Calculated properties

[BEEF-vdW, on RPBE's structures] C15 W2Hf (space group Fd-3m, No. 227), (311) face, slab: large: BEEF-vdW adsorption energy of H2O = -0.92 eV, BEEF-vdW adsorption energy of NH3 = -1.29 eV, H2O adsorption energy minus NH3 adsorption energy using the BEEF-vdW functional = 0.374 eV
[BEEF-vdW, on RPBE's structures] Al2CdAg8 (space group C2/m, No. 12), (51-1) face, slab: large: BEEF-vdW adsorption energy of H2O = -0.22 eV, BEEF-vdW adsorption energy of NH3 = -0.52 eV, H2O adsorption energy minus NH3 adsorption energy using the BEEF-vdW functional = 0.302 eV